Computed values

- CdGe2Br6 in C2/m: HSE06 me* 0.48 m0
- Ti4TaSi5 in P4/mmm: PBEsol+DMFT maximum dynamically screened moment of a d shell in the paramagnetic state 0.115 μB, largest instantaneous d-shell magnetic moment 1.611 μB, mass enhancement factor 1.112
- CoGaB2O6 in R-3, spins alternating (10-10) planes: r2SCAN (remark: doubtful: it includes the strain energy of another functional's geometry) relative energy (reference: run with ferromagnetic initial moments) 263.2 meV per Co atom
- ScCrW4 in Cm: r2SCAN shortest Sc–X distance (X in the first shell) 2.767 Å, distance from scandium to the furthest atom in its first coordination sphere 3.241 Å
- NaAcFeH6 in P3m1: HSE06 computed band-gap energy 3.05 eV
- La2NiP in Pnma: r2SCAN ρ 6.464 g cm⁻³, avg. NN distance rNN 2.601 Å, unit cell dimension a 7.740 Å, unit-cell parameter b 4.309 Å, unit-cell edge length c 11.32 Å, d_avg (P site to first-shell neighbours) 2.368 Å
- Ge3S4Te2 in P3m1, -0.5% biaxial strain in the (0001) plane: r2SCAN+D3(BJ) volume 22.0 Å3/atom
- Hf4Zn2In5 in P2/m: r2SCAN mean density of states in a window of roughly ±0.4 eV centred on EF 0.352 states/eV per atom
- HfSnPt2Se8 in P2/m, +1.5% biaxial strain in the (001) plane, other dimensions held: HSE06 computed smallest direct gap 1.308 eV
- TaW3Cu2 in Cmmm, +3% uniaxial strain along [010], other dimensions held: HISS computed band-gap energy 0.00 eV
- molybdenum diphosphide (MoP2) in C2/m, -1.2% uniaxial strain along [001]: OFR2 mean density of states in a window of roughly ±0.2 eV centred on EF 0.270 states/eV per atom
- C7H5NO5 in P-1, -0.8% biaxial strain in the (100) plane: LDA computed band-gap energy 2.48 eV